Crystal	Space group	Case	Theory	Remark	Result
monoclinic HgMgS$_2$	#8	-	DFT-PBE	-	hole mass (harmonic mean over directions) 0.470 m_e
tetragonal Pb$_2$F$_2$ClBr	#99	+1.5% uniaxial strain along [100]	DFT-PBE	-	hole mass (harmonic mean over directions) 1.302 m_e; energy relative to the unstrained cell 0.654 meV/atom; uniaxial stress, positive in tension 0.637 GPa
trigonal Cd$_3$HgS$_4$	#156	+2% uniaxial strain along [11-20], other dimensions held	DFT-r2SCAN	-	hole mass (harmonic mean over directions) 0.316 m_e; energy relative to the unstrained cell 2.260 meV/atom; uniaxial stress, positive in tension 1.635 GPa
antifluorite K$_2$Se	-	-	DFT (LDA)	doubtful	hole mass (harmonic mean over directions) 2.733 m_e
Sr2HfPbO6	P4/mmm	-	DFT (LDA)	doubtful	hole mass (harmonic mean over directions) 0.567 m_e
monoclinic GaAlN$_2$	#8	+0.5% uniaxial strain along [010]	DFT-PBEsol	-	hole mass (harmonic mean over directions) 0.603 m_e; energy relative to the unstrained cell 0.240 meV/atom; uniaxial stress, positive in tension 1.506 GPa
tetragonal TiS$_2$	#122	at 0.5 GPa	GFN1-xTB (tight binding)	doubtful: it relaxed to a cell whose proportions differ from the given one's by over 8%	hole mass (harmonic mean over directions) 2.568 m_e
CdHfSi2O7	C2	-	DFT-PBEsol	-	hole mass (harmonic mean over directions) 2.101 m_e
LaYTa2O8	P2	+1.5% shear strain between [010] and [100]	vdW-DF-cx	-	hole mass (harmonic mean over directions) 2.304 m_e
monoclinic LaTa$_3$O$_9$	#12	-	DFT-PBEsol	doubtful	hole mass (harmonic mean over directions) 1.622 m_e
Li7Ag2N3	R-3m	-	DFT-PBE	-	hole mass (harmonic mean over directions) 1.450 m_e; shear modulus (Hill average) 37.93 GPa; Young's modulus (Hill average) 94.85 GPa; elastic constant C11 111.4 GPa; elastic constant C12 29.83 GPa
BaSrTi2O6	R3m	-	DFT-PBE	-	hole mass (harmonic mean over directions) 1.374 m_e
rhombohedral GaAlO$_3$	#155	-	DFT-PBEsol	doubtful	hole mass (harmonic mean over directions) 1.737 m_e
hexagonal RbNaBeF$_4$	#173	on the lattice of KNaBeF4	DFT-r2SCAN	doubtful	hole mass (harmonic mean over directions) 6.054 m_e
orthorhombic Sr$_2$LaNbO$_6$	#38	-	DFT (LDA)	doubtful	hole mass (harmonic mean over directions) 0.787 m_e
orthorhombic HfZrO$_4$	#65	+1% biaxial strain in the (001) plane	DFT-PBE	-	hole mass (harmonic mean over directions) 2.132 m_e; energy relative to the unstrained cell 2.461 meV/atom; mean in-plane stress, positive in tension 3.308 GPa